Task: estimate the r²SCAN result for Nb2AuC (R-3m, no. 166).
Answer: mean density of states in a window of roughly ±0.2 eV centred on EF 0.500 states/eV per atom and average vF 4.868 10⁵ m/s

Task: estimate the r2SCAN+SOC result for Sn2GeSi2 (R-3m) (-0.8% biaxial strain in the (0001) plane).
Answer: mean density of states in a window of roughly ±0.2 eV centred on EF 0.110 states/eV per atom, elastic strain energy 1.470 meV per atom and mean in-plane stress σ∥ (positive = tensile) -1.077 GPa

Q: What does WC give for Pd2AuAl3 (P4/mmm, no. 123)?
A: The mean density of states in a window of roughly ±0.2 eV centred on EF is 0.259 states/eV per atom.

Task: estimate the PBEsol result for AuCoP (F-43m).
Answer: mean density of states in a window of roughly ±0.2 eV centred on EF 0.638 states/eV per atom, average vF 4.363 10⁵ m/s, spin polarization near EF -10.73 %, Hill-averaged shear modulus GH 33.64 GPa, isotropic Young's modulus in the Voigt–Reuss–Hill (VRH) scheme 94.41 GPa and elastic stiffness coefficient c11 229.6 GPa

Task: estimate the r2SCAN+D3(BJ)-ATM result for Ta2Nb5 (I4/mmm, no. 139).
Answer: mean density of states in a window of roughly ±0.2 eV centred on EF 1.386 states/eV per atom

Task: estimate the PBEsol result for Mo5Pt (Cmmm, no. 65) (at the lattice parameters of V5Pt).
Answer: mean density of states in a window of roughly ±0.2 eV centred on EF 0.949 states/eV per atom

Q: What does r²SCAN give for Y2HfTi3Ir4 (C222, no. 21)?
A: The mean density of states in a window of roughly ±0.2 eV centred on EF is 0.943 states/eV per atom.

Task: estimate the HSE06 result for zinc-blende cobalt mononitride (ε_[110] = -3%, uniaxial).
Answer: mean density of states in a window of roughly ±0.2 eV centred on EF 0.567 states/eV per atom, average vF 5.887 10⁵ m/s, elastic strain energy -0.551 meV per atom and applied uniaxial stress (σ > 0 for tension) -1.095 GPa

Q: What does HSE06 give for HfPd2In (Fm-3m, no. 225)?
A: The mean density of states in a window of roughly ±0.2 eV centred on EF is 0.458 states/eV per atom, the average vF is 5.721 10⁵ m/s, the Hill-averaged shear modulus GH is 44.24 GPa, the isotropic Young's modulus in the Voigt–Reuss–Hill (VRH) scheme is 121.2 GPa, the elastic stiffness coefficient c11 is 183.2 GPa and the elastic stiffness coefficient c12 is 140.9 GPa.

Q: What does r²SCAN give for SrCa3Ag (Pm-3m, no. 221) (remark: doubtful)?
A: The mean density of states in a window of roughly ±0.2 eV centred on EF is 1.095 states/eV per atom.

Task: estimate the PBEsol result for HfVCN (Pmn21, no. 31).
Answer: mean density of states in a window of roughly ±0.2 eV centred on EF 0.338 states/eV per atom, Hill-averaged shear modulus GH 105.5 GPa, isotropic Young's modulus in the Voigt–Reuss–Hill (VRH) scheme 277.3 GPa, Poisson's ratio (Hill) 0.314, polycrystalline longitudinal elastic wave velocity vl 6.251 km/s and shear sound speed (polycrystalline) 3.256 km/s

Q: What does r2SCAN+SOC give for Mg2Y2CuAu3 (I4mm, no. 107)?
A: The mean density of states in a window of roughly ±0.2 eV centred on EF is 0.489 states/eV per atom.